Simulation summary

Task: estimate the r²SCAN+rVV10 result for HF adsorbed on Si(100)-(2×1), with one H on each dimer atom (coverage 0.85 per nm², intact).
Answer: deformation energy of the surface 0.01 eV, ΔE_def of the adsorbate 0.00 eV, interaction energy of the deformed adsorbate and surface -0.24 eV, dispersion component of the adsorption energy from the nonlocal correlation functional -0.08 eV, zero-point energy change upon adsorption (ΔZPE) 0.04 eV and highest harmonic vibrational frequency of the adsorbate 3825 1/cm

Task: estimate the r²SCAN+rVV10 result for O3 adsorbed on amorphous SiO2 with 4.1 OH per nm² (coverage 0.69 per nm², intact) (remark: one small patch, and a learned potential made the glass; the surface is metastable, as it has a lower form).
Answer: deformation energy of the surface 0.03 eV, ΔE_def of the adsorbate 0.00 eV, interaction energy of the deformed adsorbate and surface -0.42 eV, dispersion component of the adsorption energy from the nonlocal correlation functional -0.16 eV, zero-point energy change upon adsorption (ΔZPE) 0.03 eV and highest harmonic vibrational frequency of the adsorbate 1236 1/cm